{"formula": "alpha-molybdenum ditelluride", "case": "copper on the molybdenum site (CuMo)", "xc": "r²SCAN+rVV10", "remark": "this charge state isn't settled", "Bader charge on Cu for defect charge state q = +2 [e]": 0.15, "Bader charge on Cu for defect charge state q = +1 [e]": 0.15, "Bader charge on Cu for defect charge state q = 0 [e]": 0.20, "Bader charge on Cu for defect charge state q = -1 [e]": 0.20}